Calculated properties

We ran HSE06@PBE on the monoclinic Ga$_{2}$O$_{3}$(100) surface (film thickness 17.9 Å) and found that its ionization energy is 8.39 eV.
When the In$_{2}$AlP$_{2}$As(11$\bar{2}$0) surface (space group P3m1, #156) (film thickness 8.3 Å) is calculated with GGA-PBE, the ionization energy is 5.31 eV.